Calculated properties

We ran DFT-r2SCAN on monoclinic iron germanide and found that its density is 7.51 g cm⁻³, its formation energy with respect to competing phases is 76 meV per atom, its E$_{coh}$ is 4.24 eV per atom and its density of states at the Fermi level is 0.45 per eV per atom.
When CoNi3 (R-3m) is calculated with DFT-r2SCAN, the compression modulus is 223 GPa.